Q: What does r2SCAN meta-GGA give for the ZnInF6(11-20) surface [R-3, no. 148] (5.3 Å slab)?
A: The average nearest-neighbour interatomic distance is 1.909 Å, the extent of the slab's atomic coordinates along the surface normal is 6.044 Å and the closest atom–atom distance is 1.836 Å.

Q: What does DFT (PBEsol) give for the SmMnSi(100) surface [P4/nmm, no. 129] (3.9 Å slab)?
A: The average nearest-neighbour interatomic distance is 2.556 Å, the extent of the slab's atomic coordinates along the surface normal is 2.384 Å and the closest atom–atom distance is 2.362 Å.

Task: estimate the HSE06 hybrid DFT result for the ZnInNO(100) surface [Pca21, no. 29] (8.8 Å slab).
Answer: average nearest-neighbour interatomic distance 1.962 Å, extent of the slab's atomic coordinates along the surface normal 6.996 Å and closest atom–atom distance 1.874 Å

Q: What does r2SCAN meta-GGA give for the (100) surface of MgAuZn2 [I-4m2] (8.1 Å film)?
A: The average nearest-neighbour interatomic distance is 2.707 Å, the extent of the slab's atomic coordinates along the surface normal is 6.379 Å and the closest atom–atom distance is 2.670 Å.

Task: estimate the r2SCAN meta-GGA result for the Co2NiAl4(11-20) surface [R3m, no. 160] (4.1 Å slab).
Answer: average nearest-neighbour interatomic distance 2.425 Å, extent of the slab's atomic coordinates along the surface normal 3.004 Å and closest atom–atom distance 2.275 Å

Q: What does DFT (PBEsol) give for a thin (100)-oriented layer of HgZnSe2 (film thickness ca. 11 Å, Miller–Bravais indices {10-10} in the hexagonal parent, Te substitution at the outermost Se positions)?
A: The average nearest-neighbour interatomic distance is 2.501 Å, the thickness between the outermost atoms is 9.523 Å and the nearest-neighbour separation between a substitutional atom and the host film is 2.513 Å.

Q: What does r2SCAN meta-GGA give for the (100) surface of CaNi4Ge6 [I-42m] (9.4 Å film)?
A: The average nearest-neighbour interatomic distance is 2.374 Å, the extent of the slab's atomic coordinates along the surface normal is 8.654 Å and the closest atom–atom distance is 2.277 Å.

Q: What does DFT (PBEsol) give for the (10-10) surface plane of Eu (europium) [P63/mmc, no. 194] (9.9 Å slab)?
A: The average nearest-neighbour interatomic distance is 3.719 Å, the extent of the slab's atomic coordinates along the surface normal is 7.775 Å and the closest atom–atom distance is 3.683 Å.

Task: estimate the r2SCAN meta-GGA result for the (110) surface of Mg2PdBi [P4/mmm] (7.0 Å film).
Answer: average nearest-neighbour interatomic distance 2.811 Å, extent of the slab's atomic coordinates along the surface normal 4.943 Å and closest atom–atom distance 2.573 Å

Task: estimate the r2SCAN meta-GGA result for the Sc5NiAg4(110) surface [P4/mmm, no. 123] (9.3 Å slab).
Answer: average nearest-neighbour interatomic distance 2.756 Å, extent of the slab's atomic coordinates along the surface normal 7.416 Å and closest atom–atom distance 2.490 Å

Q: What does r2SCAN meta-GGA give for the CaInAs(110) surface [P4/nmm, no. 129] (11.7 Å slab)?
A: The average nearest-neighbour interatomic distance is 2.674 Å, the extent of the slab's atomic coordinates along the surface normal is 9.248 Å and the closest atom–atom distance is 2.533 Å.

Q: What does r2SCAN meta-GGA give for the (110) surface of Mg4Au3Ga [P4/mmm] (11.6 Å film)?
A: The average nearest-neighbour interatomic distance is 2.798 Å, the extent of the slab's atomic coordinates along the surface normal is 9.593 Å and the closest atom–atom distance is 2.733 Å.

Task: estimate the r2SCAN meta-GGA result for the Sc4Ru2PdGa(11-20) surface [R-3m, no. 166] (9.1 Å slab).
Answer: average nearest-neighbour interatomic distance 2.695 Å, extent of the slab's atomic coordinates along the surface normal 7.166 Å and closest atom–atom distance 2.580 Å

Task: estimate the r2SCAN meta-GGA result for the TiPSe(100) surface [Immm, no. 71] (10.0 Å slab).
Answer: average nearest-neighbour interatomic distance 2.430 Å, extent of the slab's atomic coordinates along the surface normal 9.504 Å and closest atom–atom distance 2.089 Å

Q: What does r2SCAN meta-GGA give for the Ba2NiO4(001) surface [I4/mmm, no. 139] (19.3 Å slab)?
A: The average nearest-neighbour interatomic distance is 2.140 Å, the extent of the slab's atomic coordinates along the surface normal is 16.77 Å and the closest atom–atom distance is 1.869 Å.

Q: What does r2SCAN meta-GGA give for the (101) surface of Ta4IrCo [P4/mcc] (7.8 Å film)?
A: The average nearest-neighbour interatomic distance is 2.511 Å, the extent of the slab's atomic coordinates along the surface normal is 6.384 Å and the closest atom–atom distance is 2.392 Å.

Q: What does r2SCAN meta-GGA give for the (110) surface of MgIr4 [I4/m] (8.6 Å film)?
A: The average nearest-neighbour interatomic distance is 2.570 Å, the extent of the slab's atomic coordinates along the surface normal is 7.313 Å and the closest atom–atom distance is 2.554 Å.

Q: What does r2SCAN+D3(BJ) give for a sheet of ScBi4SbTe9 [Cm] (1 layer)?
A: The average nearest-neighbour interatomic distance is 2.999 Å, the thickness between the outermost atoms is 7.612 Å, the a-axis lattice constant is 4.305 Å and the unit cell dimension b is 22.49 Å.

Q: What does r2SCAN meta-GGA give for the Fe2CoNi3(010) surface [Cmmm, no. 65] (15.7 Å slab)?
A: The average nearest-neighbour interatomic distance is 2.455 Å, the extent of the slab's atomic coordinates along the surface normal is 14.06 Å and the closest atom–atom distance is 2.430 Å.

Q: What does r2SCAN meta-GGA give for the (110) surface plane of FeSi2 (iron disilicide) [P4/mmm, no. 123] (7.6 Å slab)?
A: The average nearest-neighbour interatomic distance is 2.284 Å, the extent of the slab's atomic coordinates along the surface normal is 5.878 Å and the closest atom–atom distance is 2.251 Å.

Task: estimate the DFT (PBEsol) result for the EuFCl(100) surface [P4/nmm, no. 129] (8.0 Å slab).
Answer: average nearest-neighbour interatomic distance 2.551 Å, extent of the slab's atomic coordinates along the surface normal 6.195 Å and closest atom–atom distance 2.359 Å

Q: What does r2SCAN meta-GGA give for the Co5Pd(11-20) surface [P-3m1, no. 164] (7.6 Å slab)?
A: The average nearest-neighbour interatomic distance is 2.376 Å, the extent of the slab's atomic coordinates along the surface normal is 7.014 Å and the closest atom–atom distance is 2.298 Å.

Q: What does r2SCAN meta-GGA give for the Hf3RhCo2Al3(10-10) surface [P-62m, no. 189] (5.9 Å slab)?
A: The average nearest-neighbour interatomic distance is 2.489 Å, the extent of the slab's atomic coordinates along the surface normal is 4.577 Å and the closest atom–atom distance is 2.420 Å.

Task: estimate the r2SCAN meta-GGA result for the Rh2Si(010) surface [Pnma, no. 62] (7.8 Å slab).
Answer: average nearest-neighbour interatomic distance 2.378 Å, extent of the slab's atomic coordinates along the surface normal 5.971 Å and closest atom–atom distance 2.352 Å

Task: estimate the r2SCAN meta-GGA result for the Zr3NO(0001) surface [R-3, no. 148] (20.8 Å slab).
Answer: average nearest-neighbour interatomic distance 2.213 Å, extent of the slab's atomic coordinates along the surface normal 20.13 Å and closest atom–atom distance 2.079 Å

Task: estimate the r2SCAN meta-GGA result for the MgLa2IrO6(010) surface [P21/c, no. 14] (8.4 Å slab).
Answer: average nearest-neighbour interatomic distance 2.060 Å, extent of the slab's atomic coordinates along the surface normal 7.640 Å and closest atom–atom distance 1.918 Å

Q: What does r2SCAN meta-GGA give for the MoNi2(001) surface [I4/mmm, no. 139] (5.4 Å slab)?
A: The average nearest-neighbour interatomic distance is 2.558 Å, the extent of the slab's atomic coordinates along the surface normal is 3.564 Å and the closest atom–atom distance is 2.558 Å.

Task: estimate the r2SCAN meta-GGA result for the Cs2Ni3S4(110) surface [Fmmm, no. 69] (7.6 Å slab).
Answer: average nearest-neighbour interatomic distance 2.455 Å, extent of the slab's atomic coordinates along the surface normal 6.458 Å and closest atom–atom distance 2.076 Å

Q: What does DFT (PBEsol) give for a thin (001)-oriented layer of PtN2 (platinum pernitride) (roughly 12 Å in thickness, outermost N sites occupied by Sb)?
A: The average nearest-neighbour interatomic distance is 1.809 Å, the thickness between the outermost atoms is 12.58 Å and the nearest-neighbour separation between a substitutional atom and the host film is 2.133 Å.

Task: estimate the DFT (PBEsol) result for a thin (110)-oriented layer of Zr3AlN (roughly 10 Å in thickness, outermost Al sites occupied by In).
Answer: average nearest-neighbour interatomic distance 2.317 Å, thickness between the outermost atoms 8.530 Å and nearest-neighbour separation between a substitutional atom and the host film 2.990 Å

Task: estimate the DFT (PBEsol) result for a thin (110)-oriented layer of MnAu2Zn (roughly 9 Å in thickness, outermost Au sites occupied by Pt).
Answer: average nearest-neighbour interatomic distance 2.627 Å, thickness between the outermost atoms 6.796 Å and nearest-neighbour separation between a substitutional atom and the host film 2.544 Å

Task: estimate the HSE06 hybrid DFT result for the MgSc2SnO6(10-10) surface [P-3m1, no. 164] (5.8 Å slab).
Answer: average nearest-neighbour interatomic distance 2.014 Å, extent of the slab's atomic coordinates along the surface normal 4.661 Å and closest atom–atom distance 1.861 Å